With PET-OMAD-S (machine-learned potential), we obtain for the Mg-Sn-Cu-Ag compound MgSnCu3Ag in R3m, rhombohedral a mean atomic volume of 15.3 Å³ per atom.
With DFT-r2SCAN, we obtain for Pb4Se3Te in Cmmm, orthorhombic a mean atomic volume of 30.8 Å³ per atom.
With AM05, we obtain for the barium calcium niobium boride BaCaNb2B8 in Immm, orthorhombic a mean atomic volume of 11.1 Å³ per atom.
Calculations on LaEuPo2 in P4/mmm, tetragonal with HSE12 yield a mean atomic volume of 37.0 Å³ per atom.
With optB88-vdW, we obtain for ScGa2AlN4 in P-4m2 a mean atomic volume of 12.1 Å³ per atom.
Calculations on the calcium zinc silicide CaZnSi in P4/nmm, tetragonal with PET-OMAD-S (machine-learned potential) yield a mean atomic volume of 19.8 Å³ per atom.
With DFT-r2SCAN, we obtain for InAlB2Sb4 in Pmm2, orthorhombic a mean atomic volume of 24.7 Å³ per atom.
With DFT-r2SCAN, we obtain for Ba2Al4Si3As in P-4m2, tetragonal a mean atomic volume of 22.4 Å³ per atom.